DFT results

## YBiCr2O6 (R3)
WC results
max. atomic spin moment m<sub>s</sub>: 2.819 μB